DFT results

one-shot HSE06 on r2SCAN+rVV10 orbitals and geometries gives a free-standing rutile (P42/mnm) TiO2(101) slab with 6 cation layers (both faces substituted, each with 2 × (NH instead of O) per 50 Å², 2×1 cell) (remark: not checked against measurements; sensitive to the arrangement of H) a change in ionisation energy from the bare film (from the bulk band edge, mean of both faces) of -0.30 eV.
RPBE ΔSCF on r2SCAN+rVV10 geometries gives a C atom (bonded to 3 H and Al; one of 2 alike) of intact adsorbed AlMe2Cl on adsorbate-free Cu(111) (1.14 nm⁻² coverage) (remark: its lab check passed, but had no case like this) a core-level C 1s binding energy (from the Fermi level, calibrated to one measured line) of 282.88 eV.
transition-state theory on HSE06-D3(BJ)//r2SCAN+rVV10 predicts that the reaction O-H* + MoO2Cl2 → O-MoO2Cl* + HCl at a full inhibitor layer of hexanethiol (bound by HexSH + OH* → C6H13S* + H2O; 4.5 per nm²) on amorphous Al2O3 with 7.2 OH/nm² (1.11 nm² supercell, gas pressure 10 Pa) (remark: not checked against measurements; one patch of a glass that a learned potential made; the slab has a lower form; with estimated vibrations) has a log10 of the net rate per site in s⁻¹, ignoring competing reactions (250 °C) of -10.5, a log10 of the net rate per site in s⁻¹, ignoring competing reactions (400 °C) of -8.2 and a log10 of the net rate per site in s⁻¹, ignoring competing reactions (550 °C) of -6.7.
B3LYP-D4/C-PCM predicts that the second intermediate in the aqueous oxidation of the Si-Si bond of Si(OH)3-SiH3 (a cluster model of silicon) by H2O2 (2 further explicit waters, etchant at 1 mol/L, multistep oxidation; at this point: adduct) has a Si-Si distance (bond to the leaving group) of 2.354 Å.
PBEsol gives polar orthorhombic (Pca21) Hf0.5Zr0.5O2 with Ga on 6.25% of the cation sites and compensating vacancies on 1.56% of the O sites ((111) film at -1% biaxial strain, one quasi-random Hf15Zr15Ga2O63 cell, single domain, axis 1 the long one and 3 along the polarization as counted from fluorite) (remark: not checked against measurements) an elastic constant C11 of 348 GPa, an elastic constant C22 of 386 GPa, an elastic constant C33 of 387 GPa, an elastic constant C23 of 133 GPa, an elastic constant C13 of 115 GPa and an elastic constant C12 of 143 GPa.
r2SCAN predicts that an O atom (bonded to 1 In and 2 Ga; 2.97 Å from the defect) at interstitial H (charge -1; as a hydroxyl; nearest metals Ga at 2.4 Å, Ga at 2.4 Å, Zn at 2.5 Å, In at 3.1 Å and In at 3.2 Å) in amorphous InGaZnO4 (cooled at 3 K/ps) (remark: not checked against measurements; a learned potential made the glass; metals trap two of the electrons, and in HSE06 such forms are almost never as stable as charge +1; includes a lasting rearrangement of the glass; without the cell's charged background, about 0.2 eV higher per unit of positive charge; with the core hole its sign may differ) has an initial-state O 1s binding-energy shift (relative to its element's mean in the defect-free film) of 0.28 eV and an initial-state O 1s binding-energy shift (relative to the same atom without the defect) of 0.26 eV.
RPBE predicts that HCl/TiN(100), clean surface (coverage 0.86 per nm², reacted: split into Cl (on Ti) and H (on Ti), 1 Cl-H bond opened) has a shortest bond from adsorbate Cl to surface Ti of 2.36 Å.
r2SCAN+rVV10//rev-vdW-DF2 gives atomic H adsorbed on Ru/Si-terminated CsCl-type RuSi(110) precovered with 1.2 dmbd per nm² (1.7 nm² cell, dmbd: 2,3-dimethylbutadiene) (remark: the same calculation in rev-vdW-DF2 missed its lab check on clean surfaces; the clean surface's cell may differ in width) a change in adsorption energy from the clean surface (positive if weaker) of -0.10 eV.